Calculated properties

Task: estimate the G0W0@ωB97X-D3(BJ)//ωB97X-D3(BJ) result for gaseous SnCpMe3 (name: (cyclopentadienyl)trimethyltin).
Answer: binding energy of occupied level 1 (counted from the highest, with levels of like energy grouped) 8.1 eV

Q: What does r2SCAN meta-GGA give for a Ga atom (with a share of the trapped electrons; neighbours O at 1.88, 1.90 and 1.91 Å; nearest metal Ga at 2.44 Å; 2.62 Å from the defect) at an O vacancy holding one H (charge -1; as H on metal; the missing O was bonded to 1 In, 2 Ga and 1 Zn; nearest metals Ga at 1.7 Å, Zn at 2.1 Å, In at 2.3 Å, Ga at 2.6 Å and Ga at 3.4 Å) in amorphous In-Ga-Zn oxide (In:Ga:Zn = 1:4:1) (remark: such values missed their lab check; a learned potential made the glass; metals trap two of the electrons, and in HSE06 such forms are almost never as stable as charge +1; includes a lasting rearrangement of the glass)?
A: The quadrupole coupling C_Q of ⁷¹Ga is -16.1 MHz and the field-gradient asymmetry η is 0.89.

Q: What does HSE06 hybrid DFT give for the (Ge(Zr) + Nb(Zr)) complex in baddeleyite (zirconium dioxide) (in its lowest form at each charge) (remark: its two charges lie on unlike sites or axes; not checked against measurements)?
A: The transition level above valence band (-1/-2) is 4.20 eV, the pressure coefficient of the transition level's height above the valence band (-1/-2) is 17 meV/GPa and the pressure coefficient of the transition level's depth below the conduction band (-1/-2) is -21 meV/GPa.

Task: estimate the LDA on r²SCAN+rVV10 geometries result for the short-circuited W(110)/Pca2_1-Hf0.5Zr0.5O2(001)/W(110) heterostructure (8 cation planes thick, ordered alloy, bcc W strained to fit the film, abrupt single-domain model, polarization counted from cubic fluorite, with Pt in place of the metal of the electrode's first plane at its top interface, polarized toward the top interface) (remark: the same calculation in HSE06 missed its lab check; an electrode reconstructed).
Answer: electron barrier (interface that the polarization points away from) 1.43 eV, electron barrier (interface that the polarization points toward) 2.72 eV, hole barrier (interface that the polarization points away from) 2.62 eV and hole barrier (interface that the polarization points toward) 1.32 eV